Relaxed structures from a DFT study of an O vacancy near the interface of SiO2 on Si0.5Ge0.5(001) strained to Si

They can include metastable forms and reference structures, such as a clean host or a free molecule. Learned potentials proposed many of the starting structures, and made any amorphous part.

A reaction's end (FGe44H7O68Si89), relaxed in r2SCAN:
209
Lattice="10.8886 0 0 0 10.8886 0 0.5626 0.159 30.5215" pbc="T T T"
O 2.868 8.162 0.128
O 8.387 2.667 0.255
Si 4.405 4.145 0.633
Si 1.695 7.088 0.584
Si 3.939 9.325 0.618
Si 1.317 1.26 0.71
Si 9.15 9.107 0.746
Si 7.29 1.541 0.764
Si 9.449 3.79 0.839
Si 7.51 7.355 0.763
Si 2.806 5.397 1.867
Ge 5.627 8.238 1.94
Si 8.317 5.5 2.001
Ge 0.149 8.235 1.968
Si 2.809 10.88 1.997
Ge 5.729 2.8 2.052
Si 8.291 10.824 2.118
Ge 0.114 2.652 2.182
Ge 4.215 6.768 3.304
Ge 4.222 1.389 3.357
Si 1.545 4.093 3.404
Ge 9.722 6.795 3.433
Si 1.5 9.555 3.435
Si 7.029 4.162 3.478
Si 6.889 9.558 3.485
Ge 9.632 1.271 3.559
Si 2.889 8.178 4.746
Si 2.901 2.77 4.794
Ge 5.565 5.439 4.836
Si 8.317 8.198 4.798
Si 8.334 2.768 4.86
Ge 0.183 5.404 4.859
Ge 0.157 10.816 4.934
Ge 5.542 10.903 4.872
Ge 1.563 1.388 6.231
Si 4.209 4.087 6.246
Ge 1.585 6.821 6.223
Ge 6.987 6.829 6.227
Si 4.17 9.513 6.222
Ge 6.976 1.397 6.252
Si 9.678 4.071 6.263
Si 9.624 9.49 6.279
Si 8.316 5.414 7.624
Ge 0.165 8.175 7.649
Ge 5.593 8.219 7.64
Si 2.856 10.857 7.632
Ge 0.176 2.75 7.674
Ge 5.604 2.777 7.667
Si 2.885 5.425 7.654
Si 8.302 10.872 7.654
Ge 4.198 1.359 9.022
Ge 9.668 6.768 9.038
Ge 9.652 1.356 9.074
Si 1.563 4.085 9.071
Si 7.008 4.101 9.068
Ge 4.224 6.813 9.068
Si 1.529 9.533 9.054
Si 6.964 9.553 9.065
Si 8.322 8.174 10.401
Si 2.905 2.741 10.459
Si 8.336 2.77 10.487
Ge 5.625 5.421 10.479
Ge 11.05 5.391 10.472
Si 2.872 8.213 10.46
Ge 11.044 10.848 10.483
Ge 5.565 10.897 10.464
Si 9.62 9.486 11.823
Ge 1.582 1.351 11.873
Ge 6.936 1.418 11.875
Si 4.239 4.075 11.872
Si 9.697 4.072 11.918
Ge 1.557 6.793 11.863
Ge 7.035 6.815 11.874
Si 4.181 9.572 11.874
Ge 10.985 8.137 13.234
Ge 5.607 8.239 13.199
Si 8.247 10.822 13.165
Ge 11.117 2.731 13.299
Si 2.927 5.413 13.261
Si 8.371 5.432 13.312
Ge 5.583 2.805 13.378
Si 2.871 10.876 13.354
Ge 9.633 1.246 14.511
Ge 4.291 6.84 14.623
Si 1.466 9.44 14.627
Si 6.941 9.547 14.644
Si 1.656 4.072 14.699
Ge 4.2 1.392 14.821
Si 7.042 4.154 14.752
Ge 9.685 6.793 14.79
Si 10.932 10.742 15.925
Si 8.401 2.663 15.957
Si 2.848 8.135 15.998
Ge 11.17 5.375 16.121
Ge 5.82 5.712 16.133
Si 8.29 8.281 16.067
Ge 5.64 10.872 16.149
Si 3.115 2.982 16.275
O 1.052 0.913 16.654
Si 10.07 3.625 17.272
Si 7.27 1.213 17.4
Si 1.903 6.529 17.434
Si 3.99 9.625 17.354
Si 9.401 9.803 17.41
Si 4.39 4.511 17.491
O 2.346 2.634 17.728
Ge 6.936 7.244 17.717
Si 0.816 2.054 17.786
O 8.369 0.1 17.958
O 3.108 5.518 18.046
H 3.055 10.589 17.998
O 6.587 2.134 18.583
H 9.535 4.011 18.587
O 1.118 7.206 18.693
O 9.98 8.961 18.701
Si 5.344 8.575 18.877
O 0.354 1.312 19.144
Si 6.021 3.59 19.092
H 2.034 4.613 19.101
O 7.325 4.574 19.312
O 9.556 6.396 19.388
Si 10.619 7.635 19.411
F 1.209 4.33 19.461
Si 7.952 6.072 19.578
O 5.984 9.834 19.737
O 4.753 7.524 20.006
O 5.347 3.375 20.543
Si 10.811 1.215 20.693
O 9.199 1.058 20.929
O 11.019 8.066 20.918
O 4.66 0.869 21.098
O 7.718 6.381 21.171
Si 5.574 10.435 21.192
O 0.597 10.727 21.244
O 0.4 2.543 21.45
Si 4.552 2.414 21.572
O 3.009 2.837 21.56
Si 4.506 7.694 21.608
O 3.009 7.179 21.937
Si 10.856 9.368 21.863
O 6.937 10.842 21.945
O 4.738 9.268 21.964
Si 8.521 0.145 22.098
O 1.471 4.924 22.091
O 9.258 9.59 22.078
Si 1.598 3.294 22.216
O 5.538 6.809 22.477
Si 7.017 6.177 22.624
Si 2.328 6.044 22.873
O 5.23 2.596 23.033
O 6.96 4.605 23.029
O 0.714 9.124 23.264
O 8.802 0.834 23.527
O 3.522 5.229 23.602
O 1.457 2.797 23.744
O 7.76 6.966 23.833
Si 6.208 3.499 23.954
O 1.456 6.738 24.035
H 1.951 3.249 24.436
Si 0.682 8.079 24.486
O 7.226 2.528 24.744
O 10.063 7.679 24.821
Si 8.117 1.193 24.936
O 5.361 4.271 25.103
Si 3.972 5.085 25.138
Si 8.591 7.203 25.202
O 7.195 10.823 25.425
O 2.783 4.213 25.828
O 4.143 6.535 25.815
O 1.358 8.741 25.776
O 9.324 1.493 25.971
O 8.679 5.802 26.028
O 7.961 8.372 26.142
O 5.445 8.845 26.208
Si 6.894 9.565 26.41
H 2.908 10.626 26.443
O 0.786 2.696 26.683
Si 4.577 7.653 26.904
Si 2.183 9.461 26.96
Si 10.168 2.24 27.121
Si 2.068 3.57 27.13
O 9.374 3.612 27.492
Si 8.984 5.19 27.497
O 3.254 8.357 27.525
O 3.16 2.624 27.849
O 5.319 4.181 27.915
O 6.94 10.173 27.92
O 5.452 6.862 28.027
O 1.666 4.785 28.106
O 1.147 9.96 28.104
O 5.432 1.472 28.242
O 10.218 6.037 28.161
O 10.342 1.159 28.325
O 7.638 5.36 28.373
Si 4.615 2.839 28.517
Si 6.05 5.47 28.608
Si 6.188 0.24 28.991
Si 0.602 5.546 29.05
Si 11.03 10.775 29.074
O 9.928 9.747 29.688
O 1.409 6.742 29.782
O 5.11 10.229 29.808
H 7.773 7.284 29.854
O 7.271 0.913 29.978
O 4.472 3.132 30.106
O 10.912 4.487 30.114
H 2.471 2.311 30.238
O 5.761 5.403 30.209
O 0.922 0.389 30.392

A reaction's end (FGe44H7O68Si89), relaxed in r2SCAN:
209
Lattice="10.8886 0 0 0 10.8886 0 0.5626 0.159 30.5215" pbc="T T T"
O 2.863 8.146 0.148
O 8.378 2.655 0.257
Si 4.385 4.137 0.636
Si 1.695 7.069 0.601
Si 3.927 9.312 0.639
Si 1.31 1.223 0.714
Si 9.13 9.09 0.735
Si 7.277 1.536 0.772
Si 9.451 3.766 0.843
Si 7.493 7.335 0.753
Si 2.795 5.38 1.882
Ge 5.615 8.212 1.943
Ge 5.705 2.783 2.05
Si 8.304 5.479 1.988
Ge 0.126 8.214 1.96
Si 2.797 10.859 2.014
Si 8.271 10.803 2.114
Ge 0.1 2.614 2.184
Ge 4.201 6.747 3.312
Ge 4.208 1.368 3.363
Si 1.525 4.064 3.401
Ge 9.701 6.772 3.424
Si 1.475 9.53 3.433
Si 7.01 4.142 3.468
Si 6.872 9.533 3.484
Ge 9.612 1.241 3.56
Si 2.863 8.153 4.743
Si 2.875 2.741 4.791
Ge 0.155 5.374 4.85
Ge 5.546 5.409 4.835
Si 8.294 8.167 4.793
Si 8.306 2.74 4.85
Ge 0.131 10.782 4.933
Ge 5.519 10.874 4.87
Ge 1.536 1.356 6.225
Ge 6.949 1.37 6.246
Si 4.178 4.056 6.238
Ge 1.553 6.793 6.211
Ge 6.964 6.798 6.224
Si 4.141 9.485 6.218
Si 9.648 4.041 6.253
Si 9.597 9.456 6.273
Si 2.848 5.395 7.637
Si 8.285 5.375 7.62
Ge 11.021 8.138 7.643
Ge 5.561 8.184 7.63
Si 2.823 10.824 7.627
Si 8.272 10.835 7.64
Ge 0.14 2.713 7.66
Ge 5.563 2.74 7.657
Ge 4.166 1.318 9.021
Si 1.524 4.053 9.047
Ge 9.634 6.732 9.032
Si 1.493 9.499 9.046
Si 6.934 9.515 9.05
Ge 9.616 1.316 9.058
Si 6.959 4.064 9.056
Ge 4.185 6.776 9.052
Si 2.867 2.718 10.432
Si 8.281 8.134 10.392
Si 2.838 8.173 10.444
Si 8.268 2.707 10.46
Ge 11.007 5.342 10.457
Ge 5.583 5.392 10.469
Ge 5.536 10.843 10.455
Ge 11.002 10.812 10.473
Ge 1.54 1.336 11.838
Ge 1.526 6.743 11.834
Si 9.574 9.446 11.813
Ge 6.895 1.35 11.886
Si 4.203 4.036 11.855
Si 9.606 4.026 11.865
Ge 6.979 6.791 11.873
Si 4.162 9.512 11.864
Ge 11.006 2.684 13.23
Si 2.905 5.385 13.242
Ge 10.94 8.077 13.191
Ge 5.571 8.197 13.249
Si 8.191 10.74 13.194
Si 8.284 5.365 13.283
Si 2.857 10.86 13.286
Ge 5.531 2.751 13.365
Ge 9.579 1.193 14.502
Si 1.463 9.417 14.5
Si 1.518 4.062 14.573
Ge 9.595 6.741 14.716
Ge 4.281 6.763 14.675
Si 6.893 9.499 14.74
Ge 4.158 1.339 14.812
Si 6.967 4.093 14.761
Si 10.921 10.636 15.822
Si 2.818 8.172 15.915
Si 8.337 2.608 15.953
Ge 11.092 5.382 16.037
Si 2.908 2.938 16.09
Si 8.233 8.118 16.116
Ge 5.787 5.577 16.263
Ge 5.61 10.894 16.252
O 1.036 0.773 16.605
Si 10.059 3.585 17.162
Si 4.012 4.522 17.315
Si 1.765 6.641 17.308
Si 9.456 9.64 17.333
Si 4.022 9.509 17.384
Si 7.386 1.123 17.498
O 2.213 2.627 17.597
Si 0.74 1.949 17.679
O 2.959 5.658 17.818
O 8.459 10.835 17.849
Ge 7.04 6.996 17.888
H 6.466 4.107 18.212
H 3.112 10.404 18.158
H 9.64 4.025 18.499
F 4.306 3.735 18.675
O 1.173 7.306 18.663
O 10.021 8.966 18.716
O 7.174 1.881 18.943
Si 5.436 8.467 18.901
O 11.194 1.217 19.05
Si 6.876 3.409 19.425
Si 10.764 7.754 19.492
O 9.788 6.47 19.652
O 6.031 9.813 19.67
O 8.104 4.366 19.944
Si 8.252 5.991 19.859
O 4.817 7.519 20.095
Si 10.972 1.334 20.643
O 5.862 3.323 20.67
O 11.265 8.283 20.931
O 9.392 1.273 21.043
O 4.795 0.917 21.064
O 0.731 2.735 21.078
Si 5.715 10.48 21.122
O 7.809 6.52 21.339
O 0.79 10.924 21.326
O 3.325 3.053 21.423
Si 4.811 2.467 21.548
Si 4.609 7.775 21.685
O 1.67 5.07 21.846
O 7.109 10.922 21.788
Si 11.045 9.549 21.909
Si 1.858 3.447 21.983
O 4.939 9.338 21.988
Si 8.655 0.279 22.102
O 3.087 7.386 22.053
O 9.441 9.752 22.071
O 5.571 6.834 22.574
Si 2.37 6.157 22.817
Si 7.06 6.241 22.754
O 5.337 2.597 23.081
O 7.03 4.665 23.151
O 0.823 9.254 23.341
O 1.583 2.9 23.477
O 8.778 0.917 23.572
O 3.499 5.309 23.611
O 1.343 6.745 23.912
Si 6.248 3.54 24.03
O 7.751 7.057 23.965
H 2.022 3.29 24.239
Si 0.712 8.118 24.481
O 10.076 7.813 24.84
O 7.235 2.58 24.878
Si 8.1 1.217 24.996
O 5.333 4.316 25.12
Si 3.941 5.122 25.142
Si 8.642 7.279 25.29
O 7.183 10.829 25.443
O 2.752 4.215 25.786
O 1.46 8.633 25.799
O 4.086 6.554 25.862
O 9.311 1.46 26.038
O 8.77 5.856 26.07
O 5.478 8.818 26.201
O 8.016 8.42 26.262
Si 6.899 9.579 26.445
H 2.882 10.631 26.432
O 0.78 2.673 26.635
Si 4.589 7.662 26.931
Si 2.204 9.45 26.975
Si 10.18 2.237 27.146
Si 2.046 3.567 27.088
O 9.41 3.625 27.509
Si 9.004 5.199 27.532
O 3.31 8.411 27.589
O 3.139 2.634 27.823
O 5.301 4.181 27.92
O 6.904 10.192 27.947
O 5.467 6.857 28.04
O 1.625 4.776 28.064
O 1.124 9.939 28.082
O 5.392 1.476 28.261
O 10.2 6.049 28.25
O 10.385 1.181 28.368
O 7.63 5.334 28.365
Si 4.58 2.847 28.517
Si 6.046 5.457 28.615
Si 6.152 0.253 29.014
Si 0.61 5.521 29.071
Si 11.033 10.756 29.079
O 9.911 9.741 29.679
O 1.444 6.705 29.788
H 7.746 7.271 29.845
O 5.085 10.238 29.837
O 7.246 0.925 29.985
O 4.417 3.148 30.102
O 10.952 4.445 30.136
H 2.447 2.269 30.226
O 5.761 5.386 30.217
O 0.943 0.317 30.407

A reaction's end (FGe44H7O68Si89), relaxed in HSE06:
209
Lattice="10.8886 0 0 0 10.8886 0 0.5626 0.159 30.5215" pbc="T T T"
O 2.877 8.15 0.155
O 8.382 2.667 0.274
Si 4.414 4.16 0.625
Si 1.706 7.076 0.601
Si 3.945 9.311 0.645
Si 1.332 1.226 0.716
Si 7.287 1.539 0.772
Si 7.522 7.347 0.782
Si 9.157 9.109 0.755
Si 9.452 3.78 0.854
Si 2.82 5.396 1.88
Si 8.322 5.491 2.019
Ge 0.15 8.226 1.975
Ge 5.636 8.222 1.958
Si 2.808 10.857 2.022
Ge 5.723 2.799 2.053
Si 8.285 10.818 2.124
Ge 0.12 2.626 2.181
Ge 4.218 6.76 3.322
Ge 4.22 1.383 3.365
Si 1.551 4.078 3.401
Ge 9.724 6.789 3.444
Si 7.026 4.153 3.485
Si 1.497 9.538 3.453
Si 6.892 9.55 3.495
Ge 9.629 1.261 3.566
Si 2.898 2.762 4.801
Ge 5.564 5.427 4.847
Si 2.888 8.166 4.759
Si 8.316 8.191 4.806
Si 8.329 2.759 4.863
Ge 0.187 5.389 4.859
Ge 0.149 10.803 4.942
Ge 5.539 10.896 4.877
Ge 1.557 1.378 6.235
Ge 1.584 6.805 6.231
Ge 6.985 6.821 6.234
Si 4.164 9.505 6.227
Ge 6.974 1.388 6.258
Si 4.204 4.077 6.255
Si 9.673 4.061 6.263
Si 9.617 9.48 6.29
Si 8.312 5.401 7.625
Ge 5.586 8.21 7.644
Si 2.847 10.844 7.633
Ge 0.166 2.74 7.676
Ge 5.599 2.766 7.672
Si 2.883 5.413 7.663
Ge 0.16 8.162 7.652
Si 8.297 10.861 7.66
Ge 4.191 1.343 9.021
Ge 9.661 6.755 9.039
Ge 9.642 1.348 9.081
Si 1.557 4.071 9.07
Si 7.003 4.093 9.071
Ge 4.217 6.806 9.077
Si 1.521 9.524 9.056
Si 6.957 9.543 9.068
Si 8.311 8.16 10.398
Si 2.896 2.725 10.451
Si 8.322 2.762 10.492
Ge 5.62 5.412 10.485
Ge 11.047 5.38 10.469
Si 2.863 8.21 10.465
Ge 11.033 10.837 10.486
Ge 5.556 10.882 10.466
Si 9.601 9.473 11.82
Ge 1.58 1.336 11.871
Ge 6.913 1.412 11.879
Si 4.224 4.058 11.862
Si 9.688 4.065 11.912
Ge 1.547 6.786 11.861
Ge 7.028 6.809 11.882
Si 4.174 9.562 11.883
Si 2.922 5.403 13.246
Ge 10.97 8.129 13.23
Ge 5.591 8.222 13.213
Si 8.216 10.799 13.155
Ge 11.108 2.719 13.285
Si 8.368 5.422 13.308
Ge 5.554 2.795 13.384
Si 2.867 10.868 13.361
Ge 9.623 1.222 14.475
Ge 4.291 6.795 14.632
Si 1.477 9.411 14.618
Si 1.628 4.086 14.679
Si 7.029 4.146 14.734
Si 6.907 9.552 14.658
Ge 9.667 6.794 14.792
Ge 4.169 1.394 14.851
Si 8.366 2.625 15.907
Si 10.93 10.721 15.88
Si 2.83 8.076 15.989
Ge 11.162 5.381 16.121
Si 8.264 8.278 16.064
Ge 5.83 5.682 16.152
Ge 5.599 10.864 16.188
Si 3.072 3.034 16.263
O 1.03 0.939 16.577
Si 9.996 3.64 17.215
Si 3.943 9.569 17.349
Si 7.275 1.197 17.398
Si 9.409 9.79 17.38
Si 4.39 4.505 17.535
Si 1.917 6.485 17.469
Si 0.702 2.047 17.706
O 2.213 2.704 17.718
Ge 6.921 7.256 17.739
H 2.901 10.444 17.934
O 8.384 10.975 17.931
O 3.164 5.557 18.028
H 3.245 1.949 18.544
O 6.707 2.171 18.579
H 9.503 4.024 18.55
O 1.114 7.147 18.723
O 10.007 8.944 18.654
F 4.019 1.513 18.891
Si 5.313 8.589 18.906
O 11.172 1.27 19.056
Si 6.05 3.562 19.132
O 7.32 4.6 19.338
O 9.557 6.411 19.422
Si 10.628 7.643 19.412
Si 7.951 6.087 19.607
O 5.912 9.867 19.757
O 4.775 7.527 20.043
Si 10.844 1.245 20.635
O 5.459 3.293 20.607
O 11.038 8.132 20.897
O 9.256 1.128 20.974
O 0.513 2.624 21.232
O 7.738 6.386 21.203
O 0.655 10.787 21.216
O 4.67 0.817 21.34
Si 5.606 10.414 21.257
Si 4.609 2.396 21.643
O 3.081 2.865 21.597
Si 4.553 7.67 21.647
O 1.531 4.968 21.925
Si 10.921 9.429 21.851
O 7.014 10.823 21.905
O 3.036 7.228 21.97
Si 8.569 0.199 22.123
Si 1.638 3.346 22.128
O 4.857 9.21 22.051
O 9.341 9.669 22.119
O 5.541 6.717 22.491
Si 7.047 6.163 22.655
Si 2.309 6.066 22.822
O 5.252 2.641 23.107
O 7.04 4.601 23.092
O 0.792 9.166 23.24
O 8.764 0.907 23.552
O 1.333 2.892 23.641
O 3.449 5.233 23.608
O 7.761 6.993 23.849
O 1.349 6.717 23.937
Si 6.23 3.539 24.016
H 1.837 3.27 24.365
Si 0.685 8.097 24.44
O 7.205 2.562 24.849
O 10.048 7.792 24.785
Si 8.095 1.22 24.979
O 5.355 4.361 25.106
Si 3.934 5.112 25.132
Si 8.609 7.25 25.202
O 7.185 10.836 25.446
O 1.405 8.685 25.739
O 2.774 4.207 25.826
O 4.074 6.567 25.805
O 9.316 1.49 26.002
O 8.757 5.852 26.023
O 7.96 8.392 26.157
O 5.445 8.838 26.208
Si 6.883 9.573 26.422
H 2.867 10.634 26.407
O 0.789 2.685 26.673
Si 4.556 7.66 26.898
Si 2.168 9.457 26.931
Si 10.173 2.249 27.131
Si 2.063 3.567 27.125
O 9.396 3.636 27.481
Si 9.004 5.214 27.49
O 3.256 8.392 27.532
O 3.156 2.632 27.853
O 5.337 4.158 27.914
O 6.913 10.174 27.933
O 5.421 6.838 28.004
O 1.098 9.947 28.046
O 1.643 4.771 28.102
O 10.219 6.046 28.199
O 10.353 1.177 28.341
O 5.407 1.462 28.274
O 7.634 5.383 28.324
Si 4.607 2.84 28.526
Si 6.049 5.463 28.586
Si 6.177 0.237 29.013
Si 0.605 5.536 29.068
Si 11.034 10.771 29.059
O 9.935 9.758 29.702
O 1.434 6.714 29.8
O 5.118 10.227 29.848
H 7.788 7.261 29.877
O 7.267 0.917 29.985
O 4.452 3.16 30.105
O 10.915 4.485 30.136
O 5.779 5.399 30.19
H 2.522 2.285 30.277
O 0.977 0.36 30.353

A reaction's end (FGe44H7O68Si89), relaxed in HSE06:
209
Lattice="10.8886 0 0 0 10.8886 0 0.5626 0.159 30.5215" pbc="T T T"
O 2.87 8.141 0.163
O 8.375 2.658 0.277
Si 4.391 4.146 0.638
Si 1.703 7.065 0.612
Si 1.318 1.21 0.719
Si 9.142 9.095 0.748
Si 3.931 9.306 0.656
Si 7.278 1.535 0.782
Si 7.505 7.336 0.776
Si 9.448 3.766 0.858
Si 2.807 5.387 1.894
Si 8.307 5.478 2.008
Ge 0.133 8.212 1.97
Ge 5.624 8.212 1.957
Si 2.792 10.846 2.029
Ge 5.702 2.782 2.055
Si 8.274 10.804 2.123
Ge 0.11 2.612 2.186
Ge 4.207 6.752 3.326
Ge 4.204 1.367 3.368
Si 1.535 4.065 3.405
Ge 9.706 6.774 3.436
Si 1.478 9.524 3.449
Si 7.009 4.142 3.477
Si 6.879 9.537 3.494
Ge 9.617 1.244 3.566
Si 2.88 2.745 4.798
Ge 5.55 5.412 4.844
Si 2.869 8.155 4.755
Si 8.3 8.171 4.8
Si 8.31 2.745 4.854
Ge 0.164 5.375 4.855
Ge 0.134 10.784 4.941
Ge 5.522 10.878 4.876
Ge 1.541 1.359 6.231
Si 4.182 4.062 6.244
Ge 1.56 6.794 6.22
Ge 6.97 6.801 6.231
Si 4.145 9.49 6.225
Ge 6.955 1.374 6.251
Si 9.652 4.045 6.257
Si 9.6 9.46 6.28
Si 2.854 5.398 7.644
Si 8.292 5.379 7.624
Ge 11.027 8.144 7.647
Ge 5.566 8.189 7.634
Si 2.83 10.828 7.633
Si 8.278 10.838 7.643
Ge 0.144 2.718 7.663
Ge 5.572 2.75 7.66
Ge 4.171 1.331 9.02
Si 1.529 4.059 9.05
Ge 9.637 6.739 9.034
Ge 9.621 1.321 9.062
Si 6.971 4.069 9.062
Ge 4.189 6.784 9.056
Si 1.501 9.504 9.05
Si 6.941 9.522 9.051
Si 2.872 2.729 10.434
Si 8.285 8.142 10.392
Si 2.843 8.182 10.45
Ge 5.547 10.86 10.447
Si 8.279 2.712 10.466
Ge 5.588 5.398 10.468
Ge 11.013 5.351 10.458
Ge 11.012 10.82 10.476
Ge 1.548 1.347 11.842
Ge 1.531 6.748 11.838
Si 9.58 9.454 11.81
Ge 6.903 1.358 11.893
Si 4.209 4.043 11.857
Si 9.62 4.029 11.868
Ge 6.982 6.798 11.869
Si 4.167 9.539 11.851
Ge 11.027 2.698 13.245
Si 2.909 5.388 13.243
Ge 10.945 8.091 13.19
Ge 5.575 8.227 13.225
Si 8.205 10.748 13.195
Si 8.281 5.359 13.268
Si 2.874 10.88 13.287
Ge 5.536 2.759 13.368
Ge 9.587 1.209 14.508
Si 1.471 9.444 14.491
Si 1.556 4.056 14.602
Ge 4.263 6.813 14.639
Ge 9.592 6.734 14.689
Si 6.903 9.504 14.731
Ge 4.165 1.356 14.832
Si 6.959 4.112 14.761
Si 10.933 10.65 15.819
Si 2.805 8.194 15.912
Si 8.334 2.616 15.957
Ge 11.091 5.388 16.01
Si 8.23 8.1 16.089
Si 2.952 2.956 16.157
Ge 5.734 5.628 16.197
Ge 5.621 10.891 16.25
O 1.03 0.768 16.642
Si 10.068 3.595 17.147
Si 1.743 6.653 17.289
Si 9.472 9.602 17.293
Si 4.039 4.565 17.378
Si 4.026 9.514 17.382
Si 7.418 1.092 17.496
O 2.232 2.613 17.647
Si 0.747 1.963 17.692
O 2.919 5.679 17.812
O 8.479 10.795 17.796
Ge 7.012 6.991 17.851
F 6.539 3.883 18.044
H 3.129 10.418 18.156
H 9.644 4.045 18.481
O 1.136 7.296 18.646
H 4.335 3.921 18.661
O 9.994 8.931 18.69
Si 5.43 8.46 18.895
O 7.277 1.772 19.005
O 11.157 1.265 19.067
Si 6.938 3.277 19.457
Si 10.728 7.726 19.473
O 9.751 6.441 19.636
O 6.028 9.792 19.683
Si 8.211 5.973 19.833
O 8.052 4.337 19.949
O 4.81 7.509 20.086
O 5.738 3.272 20.507
Si 10.934 1.328 20.656
O 11.222 8.258 20.912
O 4.762 0.88 21.054
O 9.36 1.262 21.067
O 0.682 2.715 21.14
Si 5.696 10.452 21.128
O 7.787 6.494 21.319
O 0.75 10.9 21.298
O 3.28 3.025 21.386
Si 4.761 2.435 21.497
Si 4.596 7.755 21.673
O 7.076 10.913 21.808
O 1.645 5.043 21.879
Si 11.009 9.527 21.882
Si 1.835 3.423 22.007
O 3.077 7.352 22.033
O 4.914 9.317 21.989
O 9.406 9.725 22.048
Si 8.628 0.25 22.11
O 5.566 6.828 22.565
Si 7.053 6.235 22.741
Si 2.354 6.146 22.823
O 5.343 2.611 22.995
O 7.014 4.658 23.131
O 0.794 9.245 23.311
O 1.628 2.862 23.501
O 8.772 0.86 23.587
O 3.484 5.308 23.617
O 1.337 6.754 23.91
Si 6.231 3.524 23.991
O 7.754 7.036 23.953
H 2.03 3.288 24.262
Si 0.697 8.127 24.466
O 7.212 2.553 24.821
O 10.066 7.816 24.832
Si 8.086 1.204 24.994
O 5.303 4.265 25.09
Si 3.933 5.105 25.141
Si 8.636 7.278 25.281
O 7.166 10.833 25.468
O 2.736 4.22 25.793
O 1.444 8.664 25.77
O 4.117 6.531 25.857
O 9.293 1.487 26.026
O 8.778 5.864 26.072
O 8.001 8.42 26.242
O 5.468 8.812 26.221
H 2.892 10.626 26.445
Si 6.887 9.575 26.458
O 0.777 2.671 26.648
Si 4.583 7.647 26.933
Si 2.194 9.446 26.965
Si 10.172 2.24 27.143
Si 2.043 3.565 27.098
O 9.41 3.631 27.506
Si 9.011 5.206 27.532
O 3.284 8.381 27.562
O 3.149 2.642 27.82
O 5.326 4.17 27.922
O 5.451 6.846 28.049
O 6.892 10.185 27.959
O 1.62 4.763 28.081
O 1.113 9.932 28.07
O 10.21 6.046 28.25
O 10.369 1.164 28.346
O 5.387 1.473 28.285
O 7.635 5.352 28.356
Si 4.585 2.852 28.523
Si 6.053 5.454 28.617
Si 6.151 0.25 29.032
Si 0.61 5.518 29.083
Si 11.031 10.753 29.071
O 9.922 9.741 29.692
O 1.452 6.69 29.804
H 7.765 7.261 29.87
O 5.09 10.239 29.861
O 7.247 0.924 29.995
O 4.406 3.173 30.099
O 10.935 4.455 30.148
O 5.777 5.381 30.217
H 2.497 2.251 30.255
O 0.951 0.334 30.381
